First-principles data

2H-WSe$_{2}$ (P63/mmc) containing 2.0×10²¹ cm⁻³ substitutional Cl_Se defects (6.25% of Se sites), layered bulk crystal, periodic neutral dopants, pristine r2SCAN+rVV10 cell, no SOC; TASK on r2SCAN+rVV10 geometries (remark: the same calculation in HSE06 missed its lab check); rigid-band electron optical effective mass of the undoped host at equal carrier density 0.641 m₀; unscreened plasma energy of the undoped host in the rigid-band approximation at the same electron concentration 2.08 eV
GaP (F-43m) with Sn on 1.56% of the Ga sites (3.9×10²⁰ cm⁻³), periodic array of neutral dopants, at the undoped r2SCAN lattice, no spin-orbit coupling; r²SCAN (remark: the same calculation in HSE06 missed its lab check); rigid-band electron optical effective mass of the undoped host at equal carrier density 0.396 m₀; unscreened plasma energy of the undoped host in the rigid-band approximation at the same electron concentration 1.16 eV